DFT results

Within rev-vdW-DF2, monoclinic Sb₂As₂Te₃ (No. 6) is found to have a calculated bandgap of 0.0 eV.